With HSE06, we obtain for a Ti$_\text{Hf}$-O$_\text{i}$ pair in monoclinic HfO$_2$ (in its lowest form at each charge) (remark: not checked against measurements) a relaxation volume (charge state -2, electron reservoir at the VBM) of -4.0 Å3, a trace of the relaxation volume tensor for q = -2, E$_F$ at the CBM of -4.1 Å3, a biaxial strain coefficient of the formation energy ((001) plane, tensile strain positive) in charge state -2, Fermi energy at the valence-band maximum of 77 meV/% and a slope of defect formation energy vs. tensile strain, uniaxial stress along [100], charge -2, Fermi level at the valence band edge of 37 meV/%.
With transition-state theory on PBE0-D3(BJ), we obtain for the gas-phase reaction BH2(OEt) → BH2(OH) + C2H4 (remark: not checked against measurements) a log10 k∞ (s⁻¹) at 200 °C of -15.2, a log10 k∞ (s⁻¹) at 300 °C of -10.1 and a log10 k∞ (s⁻¹) at 400 °C of -6.5.
With DD-PBE0 on HSE06 geometries, we obtain for Cu$_\text{Hf}$ in ordered Hf$_{0.5}$Zr$_{0.5}$O$_2$ (Pc) (polar orthorhombic phase, Hf and Zr in alternate (001) planes, charge -2, spin 1/2, about C1 symmetry, nucleus: Cu with 5 O at 1.99 to 2.21 Å, part of the defect and with the most spin) a spin density integrated over the atom's Voronoi cell of 0.753 electrons.
With r²SCAN-D4//ωB97X-D3(BJ), we obtain for the gas-phase dissociative electron attachment e⁻ + GaH3(NMe3) → GaH2(NMe3)⁻ + H (remark: not checked against measurements) a thermochemical reaction threshold ΔE(0 K) of 3.01 eV.
Calculations on the reaction COH* → OH* + C* on Al/Sc-terminated Al3Sc(111) with optB88-vdW//rev-vdW-DF2 (remark: the same calculation in rev-vdW-DF2 missed its lab check; no saddle, as the path falls straight to the products) yield an energy of the highest point on the proposed path relative to the adsorbed reactant of 0.44 eV.
With binary-encounter-Bethe (BEB) theory on Hartree-Fock orbitals with an ωB97M-V threshold, we obtain for gaseous SiCl(NCO) (name: chloro(isocyanato)silicon) (remark: not checked against measurements) a total electron-impact ionization cross section at 10 eV of 0.0254 Å², a total electron-impact ionization cross section at 12 eV of 0.376 Å², a total electron-impact ionization cross section at 15 eV of 1.32 Å², a total electron-impact ionization cross section at 20 eV of 3.36 Å², a total electron-impact ionization cross section at 30 eV of 6.50 Å² and a total electron-impact ionization cross section at 50 eV of 9.18 Å².
Calculations on Ru vacancy in Ru (P63/mmc) with RPBE (remark: the same calculation in r2SCAN missed its lab check on diffusion in compounds, but not in pure metals) yield a formation energy E$_f$ of 2.70 eV.
Calculations on gaseous WF(NH2)⁺ (quartet, cation of: amidofluorotungsten) with ωB97X-D3(BJ) yield a W–F distance of 1.812 Å, a W–N distance of 1.868 Å and a F-W-N bond angle of 137 deg.
With transition-state theory on r²SCAN+rVV10, we obtain for the reaction H* + H* → H2(g) (recombinative desorption) at the two atoms of one dimer (Ge-H and Si-H) on H-passivated Ge(001)-(2×1) (2.56 nm² cell) (remark: this method missed its lab check on barriers; a higher saddle may lie on the way; other bonds change too; the surface rearranged as it relaxed) a log10 of the rate constant in s⁻¹ at 300 °C of -5.3, a log10 of the rate constant in s⁻¹ at 400 °C of -2.5 and a log10 of the rate constant in s⁻¹ at 500 °C of -0.4.
With harmonic transition-state theory on rev-vdW-DF2, we obtain for the reaction Me-amd* → CH3NC(CH3)NCH2* + H* on Al-terminated θ-CuAl2(001) (Me-amd: N,N'-dimethylacetamidinate) (remark: this method missed its lab check on barriers) a log10 k$_f$(200 °C) in s⁻¹ of 2.4, a log10 k$_f$(300 °C) in s⁻¹ of 4.0, a log10 k$_f$(400 °C) in s⁻¹ of 5.2 and a lg(k$_{rev}$/s⁻¹) at 300 °C, site-normalised, unit coverages of 4.3.
With B3LYP-D4/C-PCM, we obtain for the intermediate in the aqueous cleavage of the Si-Si bond of Si(SiH3)(OH)2-SiH3 (a cluster model of silicon) by H2F3⁻ (3 further explicit waters, etchant at 1 mol/L, associative path; at this point: adduct) a Si–Si distance to the leaving group of 2.356 Å, a d(Si–F) of the new bond of 1.819 Å and an angle subtended at the central atom by the added group and the leaving group of 85 deg.
With transition-state theory on optB88-vdW//r²SCAN+rVV10, we obtain for the reaction [C4H4N]* + MoO2Cl2 → Cl* + [C4H4N]MoO2Cl* at a full inhibitor layer of pyrrole (bound by pyrrole → C4H4N* + ½ H2; 4.6 per nm²) on bare Mo(110) (1.54 nm² cell, gas at 10 Pa) (remark: not checked against measurements; from a constrained structure, not a true saddle; the adsorbed precursor is ionized, so this holds only at about one per cell; the product can fall back, so it assumes a further step that takes 1 s; with estimated vibrations) a log10(r$_{net}$ / s⁻¹) per site at 250 °C, competing reactions neglected of -11.3, a log10(r$_{net}$ / s⁻¹) per site at 400 °C, competing reactions neglected of -12.0 and a log10(r$_{net}$ / s⁻¹) per site at 550 °C, competing reactions neglected of -12.4.
With ωB97X-D3(BJ), we obtain for gaseous InH2Br (name: bromodihydridoindium) a harmonic vibrational frequency of mode 1 of 6 (ascending order) of 262 cm^-1, a harmonic vibrational frequency of mode 2 of 6 (ascending order) of 404 cm^-1, a harmonic vibrational frequency of mode 3 of 6 (ascending order) of 546 cm^-1, a harmonic vibrational frequency of mode 4 of 6 (ascending order) of 592 cm^-1, a harmonic vibrational frequency of mode 5 of 6 (ascending order) of 1913 cm^-1 and a harmonic vibrational frequency of mode 6 of 6 (ascending order) of 1916 cm^-1.
Calculations on wurtzite AlN with Y on 16.7% of the cation sites ((0001) film at +2% biaxial strain, one quasi-random Al40Y8N48 cell, uniform polarization reversal through the layered hexagonal structure) with LDA yield a P$_s$ along c (ΔP/2) of 109.3 μC/cm².
With HSE06 on r²SCAN geometries, we obtain for an O atom (bonded to 3 Ga; 3.27 Å from the defect) at interstitial H (charge +1; as a hydroxyl; nearest metals Ga at 2.4 Å, Ga at 2.4 Å, Ga at 2.7 Å, Ga at 2.7 Å and Ga at 2.7 Å) in amorphous Ga$_2$O$_3$ (remark: such values missed their lab check; a learned potential made the glass) a ¹⁷O NMR quadrupolar coupling parameter C_Q of 6.27 MHz.
With ωB97M-V//PBE0-D3(BJ), we obtain for the gas-phase reaction NbBr5 → NbBr4 + Br (remark: not checked against measurements; unsure, as CCSD(T) disagrees) a bond dissociation energy at 298 K (as an enthalpy) of 180.8 kJ/mol, a Gibbs energy change on reaction at 298 K and 1 bar of 138 kJ/mol, a Gibbs energy change on reaction at 500 K and 1 bar of 109 kJ/mol and a Gibbs energy change on reaction at 700 K and 1 bar of 81 kJ/mol.